Computed values

According to r²SCAN, Au$_{8}$La$_{3}$Ca$_{3}$ [R3, no. 146] has a V/N of 24.6 A^3/atom.

According to r²SCAN, In$_{2}$PaPF$_{12}$ [R-3, no. 148] has a V/N of 16.4 A^3/atom.

According to r²SCAN, Pd$_{8}$Ho$_{3}$Sb$_{4}$ [Pm-3m, no. 221] has a V/N of 19.4 A^3/atom.

According to PBE, Zr$_{3}$N$_{4}$ [I-43d, no. 220] has a V/N of 16.0 A^3/atom.

At the PBE level, KWF7 [R3m] shows a V/N of 20.6 A^3/atom.

According to r²SCAN, Cu$_{2}$MgSc$_{2}$ [Cmmm, no. 65] has a V/N of 18.6 A^3/atom.

According to PBE, RhGdF$_{6}$ [R-3, no. 148] has a V/N of 17.3 A^3/atom.

At the r2SCAN+D4 level, Lu(OH)3 [P6322] shows a V/N of 10.2 A^3/atom.

According to r²SCAN, Co$_{2}$NbLi [Fm-3m, no. 225] has a V/N of 12.7 A^3/atom.

At the r²SCAN level, Al$_{2}$SiO$_{2}$N$_{2}$ [P2$_{1}$/m, no. 11] shows a V/N of 11.2 A^3/atom.

At the HSE06 level, HfLuRbO$_{4}$ [P2/c, no. 13] shows a V/N of 18.4 A^3/atom.

At the r²SCAN level, AuPtMn$_{4}$ [P4/mmm, no. 123] shows a V/N of 15.2 A^3/atom.

According to r²SCAN, In$_{3}$Np [Pm-3m, no. 221] has a V/N of 24.9 A^3/atom.

At the r²SCAN level, HgLi$_{4}$P$_{2}$ [R-3m, no. 166] shows a V/N of 19.0 A^3/atom.

According to PBE, TiZrLiSi$_{2}$ [P4$_{2}$/mnm, no. 136] has a V/N of 16.4 A^3/atom.

At the r²SCAN level, Eu3Ni13B2 [P6/mmm] shows a V/N of 12.9 A^3/atom.